First-principles data

a wurtzite-phase Al0.67Sc0.33N (0001) layer between two grounded Co-terminated CoAl (001) contacts (single-domain ordered alloy film of 8 cation planes, less abundant cation in zigzag chains, atomically sharp contacts to CsCl-type CoAl strained to the film) was studied in LDA on r2SCAN+rVV10 geometries (remark: the same calculation in r2SCAN+rVV10 missed its lab check; sensitive to spin; a band edge may be pinned at the Fermi level; includes any change in the interface's bonding), where its n-type Schottky barrier for P away from the electrode relative to P toward it equals 1.03 eV.
a polar Pca2_1 ZrO2(001) slab between the (110) faces of two tungsten electrodes shorted together (film thickness 8 cation planes, BCC W electrodes strained to the film, sharp interfaces, single domain, cubic fluorite reference for P) was studied in PBEsol on r2SCAN+rVV10 geometries (remark: the same calculation in r2SCAN+rVV10 missed its lab check; includes any change in the interface's bonding), where its n-type Schottky barrier for P away from the electrode relative to P toward it equals -0.11 eV.